{"formula": "Mg2PN3", "sg": "Cmc21", "case": "C on N's site, site 4a at 0 0.39 0.12", "xc": "r2SCAN with HSE06 band edges", "number of unpaired electrons (q = +1)": 0.00, "number of unpaired electrons (q = 0)": 1, "number of unpaired electrons (q = -1)": 0.00}